Computed values

r2SCAN meta-GGA run on NiAg8 (space group No. 139), strained +4.5% in shear between [001] and [100] finished: average distance from each atom to its closest neighbor = 2.776 Å, smallest first-neighbour distance of nickel = 2.765 Å, longest Ni bond length in the first coordination shell = 2.855 Å
GGA-PBEsol run on Hf4MnCu (space group No. 123), under uniaxial strain of +1% in the [100] direction, other dimensions fixed finished: average distance from each atom to its closest neighbor = 2.769 Å, smallest first-neighbour distance of copper = 2.821 Å, longest Cu bond length in the first coordination shell = 3.185 Å
r2SCAN meta-GGA run on Ni3N (trinickel nitride) (space group No. 182), (10-10) in-plane biaxial strain of +3%, no out-of-plane cell relaxation finished: average distance from each atom to its closest neighbor = 1.885 Å, smallest first-neighbour distance of nickel = 1.885 Å, longest Ni bond length in the first coordination shell = 1.899 Å
GGA-PBEsol run on NbTa3Co7Cu (space group No. 156), strained +4.5% in shear between [1-100] and [0001] finished: average distance from each atom to its closest neighbor = 2.450 Å, smallest first-neighbour distance of niobium = 2.693 Å, longest Nb bond length in the first coordination shell = 2.927 Å
r2SCAN meta-GGA run on AgCuS (space group Cmcm), -3% biaxial strain in the (001) plane, other dimensions held finished: average distance from each atom to its closest neighbor = 2.278 Å, smallest first-neighbour distance of sulfur = 2.190 Å, longest S bond length in the first coordination shell = 2.454 Å
HSE06 hybrid DFT run on Bi2O2S (bismuth oxysulphide) (space group No. 58), (100) in-plane biaxial strain of +1.5%, no out-of-plane cell relaxation finished: average distance from each atom to its closest neighbor = 2.349 Å, smallest first-neighbour distance of oxygen = 2.189 Å, longest O bond length in the first coordination shell = 2.458 Å
r2SCAN+D3(BJ) run on Nb4TeS7 (space group No. 156), strained +2.25% in shear between [11-20] and [0001] finished: average distance from each atom to its closest neighbor = 2.493 Å, smallest first-neighbour distance of niobium = 2.460 Å, longest Nb bond length in the first coordination shell = 2.791 Å
HSE06+D3 run on C14H12N2O4 (space group P-1), +1.6% biaxial strain in the (001) plane, other dimensions held finished: average distance from each atom to its closest neighbor = 1.130 Å, smallest first-neighbour distance of oxygen = 1.038 Å, longest O bond length in the first coordination shell = 1.224 Å
r2SCAN meta-GGA run on Zr3Ta5N6 (space group C2/m), on the lattice of Ta5Nb3N6 finished: average distance from each atom to its closest neighbor = 2.148 Å, average of the 4 shortest interatomic distances from the Zr site = 2.185 Å
r2SCAN meta-GGA run on Ba2HfNbO6 (space group No. 225), (111) in-plane biaxial strain of +3%, no out-of-plane cell relaxation finished: average distance from each atom to its closest neighbor = 2.261 Å, smallest first-neighbour distance of oxygen = 2.084 Å, longest O bond length in the first coordination shell = 2.129 Å
r2SCAN meta-GGA run on Ti2SiGe (space group No. 12), (100) in-plane biaxial strain of +1%, no out-of-plane cell relaxation finished: average distance from each atom to its closest neighbor = 2.629 Å, smallest first-neighbour distance of germanium = 2.637 Å, longest Ge bond length in the first coordination shell = 3.157 Å
GGA-PBEsol run on YRu3Ni2 (space group P6/mmm), on the lattice of YFe3Ni2 finished: average distance from each atom to its closest neighbor = 2.485 Å, average of the 8 shortest interatomic distances from the Ru site = 2.430 Å